Calculated properties

AuInTeSe (P1, no. 1)
functional: r2SCAN meta-GGA
E_form: -0.34 eV per atom

HfPt2Se4Te2 (P-3m1, no. 164)
functional: rVV10
E_form: -0.63 eV per atom

SrPb2Te3 (P-3m1, no. 164)
functional: r2SCAN meta-GGA
E_form: -1.00 eV per atom

RbLiMgTe2 (I-4m2)
functional: optPBE-vdW
E_form: -1.12 eV per atom

La2SbSe (P4/mmm, no. 123)
functional: r2SCAN+D3(BJ)
E_form: -1.90 eV per atom

TiNb2MoN4 (P3m1, no. 156)
functional: RPA@r2SCAN
remark: doubtful: it includes the strain energy of another functional's geometry
E_form: -1.02 eV per atom

Rb2ZrClI2Br3 (Fmm2, no. 42)
functional: r2SCAN+rVV10+SOC
E_form: -1.97 eV per atom

Sc3MnIn2 (P4/mmm, no. 123)
functional: HSE06 hybrid DFT
remark: doubtful
E_form: -0.39 eV per atom

Cd2AlPN4 (Pmn21)
functional: DFT (PBEsol)
E_form: -0.49 eV per atom

MnCuGa (P6_3/mmc, no. 194)
functional: MS-PBEl
remark: doubtful: it includes the strain energy of another functional's geometry
E_form: -0.17 eV per atom

Sr2Li2SiGe (P4mm)
functional: r2SCAN meta-GGA
E_form: -0.41 eV per atom

AgLaRu2Ge2 (P4mm)
functional: DFT (PBEsol)
E_form: -0.43 eV per atom

BaHfN2 (P4/nmm, no. 129)
functional: TPSS
E_form: -1.41 eV per atom

Li2AcBS4 (I-42m, no. 121)
functional: r2SCAN+D3(BJ)-ATM
E_form: -1.62 eV per atom

YPt2Si2 (I4/mmm, no. 139)
functional: DFT (PBEsol)
E_form: -1.09 eV per atom

Cd3SnS4 (I-42m, no. 121)
functional: DFT (PBEsol)
E_form: -0.50 eV per atom

Au2Cu2SnSb (I4mm, no. 107)
functional: DFT-LDA
remark: doubtful: it includes the strain energy of another functional's geometry
E_form: -0.06 eV per atom

La2NiGa (P4/mmm)
functional: DFT-LDA
E_form: -0.36 eV per atom

CuAu2BiSe4 (I-42m, no. 121)
functional: HSE06 hybrid DFT
E_form: -0.05 eV per atom

Ta2Mn2Ir3Rh (Fmmm, no. 69)
functional: HSE06 hybrid DFT
remark: doubtful: it relaxed to a cell whose proportions differ from the given one's by over 8%
E_form: -0.64 eV per atom

AgCu2VSe4 (P-42m)
functional: r2SCAN meta-GGA
E_form: -0.52 eV per atom

ordered InP0.5As0.25Sb0.25 (P-4m2, no. 115)
functional: r2SCAN+D4
remark: doubtful: it includes the strain energy of another functional's geometry
E_form: -0.29 eV per atom

Au5InSb (P4/mmm, no. 123)
functional: HSE06 hybrid DFT
E_form: -0.02 eV per atom

Ru4NiPd3Si4 (I-42m, no. 121)
functional: PET-OMat-S (machine-learned potential)
E_form: -0.30 eV per atom

HfNbCN (P4/mmm, no. 123)
functional: HSE06 hybrid DFT
remark: doubtful: it includes the strain energy of another functional's geometry
E_form: -1.27 eV per atom

ZrNi6Al (P4/mmm, no. 123)
functional: HSE06 hybrid DFT
remark: doubtful: it includes the strain energy of another functional's geometry
E_form: -0.42 eV per atom

ZrGa2Ge (I4/mmm, no. 139)
functional: rev-vdW-DF2
E_form: -0.43 eV per atom

SrScSb (I4/mmm)
functional: DFT (PBEsol)
E_form: -0.84 eV per atom

BaLaZn4 (P6/mmm, no. 191)
functional: SG4
E_form: -0.24 eV per atom

LaRu2Si2N (I4/mmm, no. 139)
functional: optB88-vdW
E_form: -0.91 eV per atom

ordered In0.75Ga0.25Te0.5Se0.5 (Cm, no. 8)
functional: DFT-LDA
E_form: -0.39 eV per atom

TiCu7 (Fm-3m, no. 225)
functional: r2SCAN meta-GGA
E_form: 0.09 eV per atom